PBEsol gives a neutral I interstitial in Ra2AsI (space group R-3m) (28-atom cell) (remark: doubtful: differences from other cells or methods may come from unequal k-meshes, smearings or other settings) a largest atomic spin magnetic moment of 0.484 μ_B. r2SCAN gives RbCrI3 (100) (space group C2/m, No. 12) (thickness t = 20.4 Å) a largest atomic spin magnetic moment of 3.854 μ_B. PBEsol gives MnV2ZrO6 (space group R3) a largest atomic spin magnetic moment of 4.008 μ_B. r2SCAN+rVV10 gives a nanosheet of FeMoO4Cl (space group P4/nmm, No. 129) (2 monolayers) (remark: not the ground state) a largest atomic spin magnetic moment of 4.042 μ_B.